First-principles data

We ran LAK on r2SCAN geometries on an O atom (of a hydroxyl; neighbours Ga at 2.04 Å (which has 5 O), Zn at 2.16 Å (5 O), In at 2.18 Å (6 O); H at 1.001 Å; 1.0 Å from the defect) at interstitial H (charge +1; as a hydroxyl; nearest metals Zn at 2.3 Å, Ga at 2.4 Å, Zn at 2.4 Å, In at 2.6 Å and Zn at 2.7 Å) in amorphous InGaZnO4 (cooled at 3 K/ps) (remark: such values missed their lab check; a learned potential made the glass) and found that its ¹⁷O quadrupolar coupling constant C_Q is -4.93 MHz and its ηQ is 0.72. When an O atom (bonded to 1 In and 2 Ga; 1.82 Å from the defect) at interstitial H (charge -1; as a hydroxyl; nearest metals Zn at 2.3 Å, Ga at 2.5 Å, Zn at 2.6 Å, In at 2.8 Å and Zn at 2.9 Å) in amorphous In-Ga-Zn oxide (In:Ga:Zn = 4:2:3) is calculated with HSE06 on r2SCAN geometries (remark: such values missed their lab check; a learned potential made the glass; it may ionize in a larger cell; metals trap two of the electrons, and in HSE06 such forms are almost never as stable as charge +1; includes a lasting rearrangement of the glass), the ¹⁷O quadrupolar coupling constant C_Q is 4.84 MHz. We ran LAK on r2SCAN geometries on an O atom (bonded to 3 In and 1 Zn at 2.02 to 2.25 Å) in amorphous In-Ga-Zn oxide (In:Ga:Zn = 4:1:1) (defect-free, quenched sample 4) (remark: such values missed their lab check; a learned potential made the glass) and found that its ¹⁷O quadrupolar coupling constant C_Q is 1.44 MHz. When an O atom (bonded to 3 In and 1 Ga; 3.47 Å from the defect) at an O vacancy holding two H (charge +2; as one H on metal and a hydroxyl; the missing O was bonded to 1 In and 2 Ga; nearest metals In at 1.8 Å, Ga at 1.8 Å, Ga at 2.7 Å, Ga at 2.9 Å and Ga at 3.5 Å) in amorphous In-Ga-O with In:Ga = 3:1 is calculated with HSE06 on r2SCAN geometries (remark: such values missed their lab check; a learned potential made the glass), the ¹⁷O quadrupolar coupling constant C_Q is -2.61 MHz. We ran r²SCAN on an O atom (bonded to 1 In and 2 Ga; 2.70 Å from the defect) at an O vacancy (charge +2; the missing O was bonded to 4 Ga; nearest metals Ga at 2.2 Å, Ga at 2.2 Å, Ga at 2.5 Å, Ga at 2.7 Å and Ga at 3.5 Å) in amorphous In-Ga-O with In:Ga = 1:5 (remark: such values missed their lab check; a learned potential made the glass) and found that its ¹⁷O quadrupolar coupling constant C_Q is 4.68 MHz and its ηQ is 0.86. When an O atom (bonded to 3 Ga; 2.38 Å from the defect) at interstitial H (charge -1; as H on metal; nearest metals Ga at 1.7 Å, Ga at 2.0 Å, Ga at 2.2 Å, Ga at 2.7 Å and Ga at 2.9 Å) in amorphous Ga-Zn-O with Ga:Zn = 5:1 is calculated with LAK on r2SCAN geometries (remark: such values missed their lab check; a learned potential made the glass; usually not the lowest form at this charge), the ¹⁷O quadrupolar coupling constant C_Q is 5.78 MHz. We ran r²SCAN on an O atom (bonded to 2 In and 1 Zn at 1.92 to 2.11 Å) in amorphous In-Ga-Zn oxide (In:Ga:Zn = 3:1:2) (defect-free, quenched sample 5) (remark: such values missed their lab check; a learned potential made the glass) and found that its ¹⁷O quadrupolar coupling constant C_Q is 5.47 MHz and its ηQ is 0.27. We ran LAK on r2SCAN geometries on an O atom (bonded to 2 In and 2 Zn; 3.06 Å from the defect) at an O vacancy holding one H (charge -1; as H on metal; the missing O was bonded to 1 In, 2 Ga and 1 Zn; nearest metals Ga at 1.3 Å, In at 1.7 Å, Zn at 2.7 Å, Ga at 3.1 Å and Zn at 3.3 Å) in amorphous indium gallium zinc oxide with an atomic ratio of In:Ga:Zn = 2:1:3 (remark: such values missed their lab check; a learned potential made the glass; metals trap two of the electrons, and in HSE06 such forms are almost never as stable as charge +1; the sign means little, as η is near 1) and found that its ¹⁷O quadrupolar coupling constant C_Q is -1.94 MHz. When an O atom (bonded to 2 In, 1 Ga and 1 Zn; 3.82 Å from the defect) at an O vacancy holding one H (charge -1; as H on metal; the missing O was bonded to 3 In; nearest metals In at 2.1 Å, In at 2.1 Å, In at 2.2 Å, Ga at 3.3 Å and In at 3.3 Å) in amorphous indium gallium zinc oxide with an atomic ratio of In:Ga:Zn = 2:1:2 is calculated with LAK on r2SCAN geometries (remark: such values missed their lab check; a learned potential made the glass; metals trap two of the electrons, and in HSE06 such forms are almost never as stable as charge +1), the ¹⁷O quadrupolar coupling constant C_Q is -2.44 MHz. We ran r²SCAN on an O atom (bonded to 1 Ga and 2 Zn at 1.81 to 1.95 Å) in amorphous Ga-Zn oxide (Ga:Zn = 1:1) (defect-free, quenched sample 1) (remark: such values missed their lab check; a learned potential made the glass; the sign means little, as η is near 1) and found that its ¹⁷O quadrupolar coupling constant C_Q is -4.60 MHz and its ηQ is 0.99. When an O atom (bonded to 4 Zn; 3.33 Å from the defect) at an O vacancy holding one H (charge -1; as H on metal; the missing O was bonded to 4 Zn; nearest metals Zn at 1.6 Å, Zn at 1.8 Å, Zn at 1.9 Å, Zn at 2.1 Å and Zn at 2.9 Å) in amorphous Ga-Zn-O with Ga:Zn = 1:2 is calculated with HSE06 on r2SCAN geometries (remark: such values missed their lab check; a learned potential made the glass; it may ionize in a larger cell; metals trap two of the electrons, and in HSE06 such forms are almost never as stable as charge +1), the ¹⁷O quadrupolar coupling constant C_Q is 1.86 MHz. We ran LAK on r2SCAN geometries on an O atom (bonded to 4 Zn; 3.91 Å from the defect) at an O vacancy holding one H (charge -1; as H on metal; the missing O was bonded to 1 In and 3 Zn; nearest metals Zn at 1.8 Å, Zn at 2.2 Å, In at 2.3 Å, Zn at 2.5 Å and Zn at 3.1 Å) in amorphous In-Zn-O with In:Zn = 1:5 (remark: such values missed their lab check; a learned potential made the glass; it may ionize in a larger cell; metals trap two of the electrons, and in HSE06 such forms are almost never as stable as charge +1) and found that its ¹⁷O quadrupolar coupling constant C_Q is 1.23 MHz. When an O atom (bonded to 2 In and 2 Zn; 2.64 Å from the defect) at an O vacancy (charge 0; the missing O was bonded to 2 In and 3 Zn; nearest metals Zn at 2.0 Å, In at 2.0 Å, Zn at 2.1 Å, In at 2.2 Å and Zn at 2.5 Å) in amorphous In-Zn oxide (In:Zn = 1:2) is calculated with r²SCAN (remark: such values missed their lab check; a learned potential made the glass; it may ionize in a larger cell), the ¹⁷O quadrupolar coupling constant C_Q is -2.06 MHz and the ηQ is 0.41. When an O atom (bonded to 1 In, 1 Ga and 1 Zn; 3.77 Å from the defect) at an O vacancy holding one H (charge -1; as H on metal; the missing O was bonded to 2 In and 1 Zn; nearest metals In at 2.0 Å, Zn at 2.3 Å, In at 2.5 Å, Ga at 2.8 Å and Ga at 3.4 Å) in amorphous indium gallium zinc oxide with an atomic ratio of In:Ga:Zn = 3:2:1 is calculated with HSE06 on r2SCAN geometries (remark: such values missed their lab check; a learned potential made the glass; it may ionize in a larger cell; metals trap two of the electrons, and in HSE06 such forms are almost never as stable as charge +1), the ¹⁷O quadrupolar coupling constant C_Q is -3.70 MHz. We ran r²SCAN on an O atom (bonded to 1 In and 2 Ga; 3.77 Å from the defect) at interstitial H (charge +1; as a hydroxyl; nearest metals Ga at 2.4 Å, In at 2.6 Å, In at 2.6 Å, In at 2.9 Å and In at 3.2 Å) in amorphous In-Ga-O with In:Ga = 1:1 (remark: such values missed their lab check; a learned potential made the glass; the sign means little, as η is near 1) and found that its ¹⁷O quadrupolar coupling constant C_Q is 3.55 MHz and its ηQ is 0.90. When an O atom (bonded to 3 In and 1 Ga; 3.92 Å from the defect) at an O vacancy (charge +2; the missing O was bonded to 3 In and 1 Ga; nearest metals In at 2.1 Å, Ga at 2.1 Å, In at 2.4 Å, In at 2.7 Å and Ga at 3.1 Å) in amorphous In-Ga-O with In:Ga = 2:1 is calculated with r²SCAN (remark: such values missed their lab check; a learned potential made the glass), the ¹⁷O quadrupolar coupling constant C_Q is -1.31 MHz and the ηQ is 0.42. We ran LAK on r2SCAN geometries on an O atom (bonded to 2 Ga and 1 Zn; to 2 Ga and 2 Zn without the defect; 3.36 Å from the defect) at an O vacancy (charge +2; the missing O was bonded to 1 In and 3 Zn; nearest metals Zn at 2.2 Å, In at 2.4 Å, Zn at 2.8 Å, Ga at 3.0 Å and Zn at 3.0 Å) in amorphous In-Ga-Zn oxide (In:Ga:Zn = 1:3:6) (remark: such values missed their lab check; a learned potential made the glass) and found that its ¹⁷O quadrupolar coupling constant C_Q is 4.26 MHz. We ran r2SCAN with semicore states on an O atom (bonded to 2 In and 2 Zn at 2.00 to 2.29 Å) in amorphous In-Zn-O with In:Zn = 1:1 (melt-quench model no. 4, without defects) (remark: such values missed their lab check; a learned potential made the glass) and found that its ¹⁷O quadrupolar coupling constant C_Q is -2.53 MHz. When an O atom (bonded to 1 In, 1 Ga and 1 Zn; 3.79 Å from the defect) at interstitial H (charge -1; as a hydroxyl; nearest metals Ga at 2.4 Å, Zn at 2.6 Å, In at 3.0 Å, Ga at 3.1 Å and Zn at 3.3 Å) in amorphous In-Ga-Zn oxide (In:Ga:Zn = 1:3:2) is calculated with LAK on r2SCAN geometries (remark: such values missed their lab check; a learned potential made the glass; metals trap two of the electrons, and in HSE06 such forms are almost never as stable as charge +1; includes a lasting rearrangement of the glass), the ¹⁷O quadrupolar coupling constant C_Q is 5.42 MHz. We ran LAK on r2SCAN geometries on an O atom (bonded to 1 Ga and 2 Zn at 1.82 to 2.08 Å) in amorphous indium gallium zinc oxide with an atomic ratio of In:Ga:Zn = 1:1:4 (melt-quench model no. 1, without defects) (remark: such values missed their lab check; a learned potential made the glass) and found that its ¹⁷O quadrupolar coupling constant C_Q is 3.30 MHz. When an O atom (bonded to 1 In, 1 Ga and 1 Zn at 1.82 to 2.06 Å) in amorphous indium gallium zinc oxide with an atomic ratio of In:Ga:Zn = 2:1:1 (melt-quench model no. 7, without defects) is calculated with LAK on r2SCAN geometries (remark: such values missed their lab check; a learned potential made the glass), the ¹⁷O quadrupolar coupling constant C_Q is 4.96 MHz. We ran LAK on r2SCAN geometries on an O atom (bonded to 3 In; 3.96 Å from the defect) at interstitial H (charge -1; as a hydroxyl; nearest metals In at 2.6 Å, In at 2.7 Å, In at 3.0 Å, In at 3.1 Å and In at 3.2 Å) in In2O3 in the amorphous state (remark: such values missed their lab check; a learned potential made the glass; it may ionize in a larger cell; metals trap two of the electrons, and in HSE06 such forms are almost never as stable as charge +1; includes a lasting rearrangement of the glass) and found that its ¹⁷O quadrupolar coupling constant C_Q is 4.96 MHz. We ran r2SCAN with semicore states on an O atom (bonded to 4 In at 2.15 to 2.42 Å) in amorphous In-Ga-Zn oxide (In:Ga:Zn = 10:1:1) (defect-free, quenched sample 1) (remark: such values missed their lab check; a learned potential made the glass) and found that its ¹⁷O quadrupolar coupling constant C_Q is -3.40 MHz. We ran r²SCAN on an O atom (bonded to 3 In and 1 Ga; 3.37 Å from the defect) at interstitial H (charge -1; as H on metal; nearest metals Zn at 1.9 Å, In at 1.9 Å, In at 2.1 Å, In at 3.2 Å and In at 3.3 Å) in amorphous In-Ga-Zn oxide (In:Ga:Zn = 2:2:1) (remark: such values missed their lab check; a learned potential made the glass; usually not the lowest form at this charge) and found that its ¹⁷O quadrupolar coupling constant C_Q is 2.27 MHz and its ηQ is 0.51.